First-principles data

B on N's site in BN [F-43m] (charge +3, spin 1/2, about C1 symmetry, nucleus: B with 3 N at 1.52 to 1.57 Å and 1 B at 1.74 Å, 1.74 Å from the atom with the most spin) was studied in r2SCAN on HSE06 geometries (remark: this charge is never the stable one), where its nuclear quadrupole coupling constant of ¹¹B equals 0.91 MHz and its ∫(ρ↑ − ρ↓) dV over the atom's Voronoi cell equals 0.181 electrons.